Simulation summary

tetragonal K<sub>2</sub>Sc<sub>2</sub>As<sub>2</sub>O in No. 139, neutral native As interstitial (As<sub>i</sub>), vs. pure elements, 35 atoms/cell | DFT (PBEsol) | defect formation enthalpy ΔH<sub>f</sub> 1.84 eV
monoclinic zirconium titanium telluride ZrTiTe<sub>4</sub> in No. 10, neutral Zr-on-Ti antisite defect (Zr<sub>Ti</sub>), vs. pure elements, 24 atoms/cell | rVV10 | defect formation enthalpy ΔH<sub>f</sub> -0.60 eV